First-principles data

harmonic transition-state theory on optB88-vdW//rev-vdW-DF2 predicts that the surface reaction Hf(NH₂)F_ads → Hf(NH₂)_ads + F_ads on HfN(100), Hf/N termination (remark: the same calculation in rev-vdW-DF2 missed its lab check on barriers) has a log10 k_fwd (s⁻¹) at 200 °C of -4.4, a log10 k_fwd (s⁻¹) at 300 °C of -1.4, a log10 k_fwd (s⁻¹) at 400 °C of 0.7 and a log10 of the reverse rate coefficient in s⁻¹ per surface site at 300 °C, for unit coverages of the reacting species of 6.6.